Simulation summary

Within r2SCAN with HSE06 band edges, Ti3Ir on amorphous HfO2 (remark: a learned potential made the glass; doubtful) is found to have a p-type Schottky barrier of 4.326 eV.

ZrO₂ covered by crystalline WAlC₂, with 2 interfacial O atoms per nm² was studied in r2SCAN meta-GGA (remark: a learned potential made the glass), where its Φ_m of the separated electrode equals 5.014 eV and its unrelaxed W_sep equals 3.504 J/m².